First-principles data

Task: estimate the LDA result for NaLaHfSnO6 [I-4] (remark: doubtful: it includes the strain energy of another functional's geometry).
Answer: mixing energy relative to NaLaHf2O6 and NaLaSn2O6 in the I-42m structure -11.77 meV atom⁻¹